First-principles data

Compound & Symmetry & Theory & Remark & Result \\
\hline
IrBiP & P2₁/c & HSE06 + spin-orbit coupling & - & undoped thermopower S at 300 K with relaxation time inversely proportional to the DOS -84 μV K⁻¹ \\
Cu2ZrTeSeS & C2/m & HSE06 + spin-orbit coupling & - & undoped thermopower S at 300 K with relaxation time inversely proportional to the DOS 905 μV K⁻¹ \\
GeSeS & P2₁/c & r²SCAN + spin-orbit coupling & - & undoped thermopower S at 900 K with relaxation time inversely proportional to the DOS -914 μV K⁻¹ \\
K₂Au₂SnS₄ & P-1 & r²SCAN + spin-orbit coupling & - & undoped thermopower S at 900 K with relaxation time inversely proportional to the DOS -1016 μV K⁻¹ \\
K₂CuVS₄ & Fddd & r²SCAN + spin-orbit coupling & The undoped crystal's own electrons and holes change the coefficient by 10 μV/K or more up to 10¹⁸ per cm³ at 900 K, and the second set's often at heavier doping and lower temperature too. Those values hang on the gap, and on giving electrons and holes the same relaxation time. r2SCAN usually makes a gap too narrow. HSE06 gives these bands a gap of 2.29 eV & undoped thermopower S at 600 K with relaxation time inversely proportional to the DOS 328 μV K⁻¹ \\
hafnium diphosphide & Pnma & HSE06 + spin-orbit coupling & - & undoped thermopower S at 300 K with relaxation time inversely proportional to the DOS -6 μV K⁻¹; undoped thermopower S at 600 K with relaxation time inversely proportional to the DOS -3 μV K⁻¹; undoped thermopower S at 900 K with relaxation time inversely proportional to the DOS 6 μV K⁻¹ \\
Zr2TiPd4Sb4 & I-42m & r²SCAN + spin-orbit coupling & The undoped crystal's own electrons and holes change the coefficient by 10 μV/K or more up to 10¹⁸ per cm³ at 600 K and up to 10¹⁹ at 900 K, and the second set's often at heavier doping and lower temperature too. Those values hang on the gap, and on giving electrons and holes the same relaxation time. HSE06 gives these bands a gap of 0.79 eV & undoped thermopower S at 300 K with relaxation time inversely proportional to the DOS 128 μV K⁻¹ \\
Sr₂CaTe₃ & P-3m1 & HSE06 + spin-orbit coupling & - & undoped thermopower S at 900 K with relaxation time inversely proportional to the DOS -188 μV K⁻¹ \\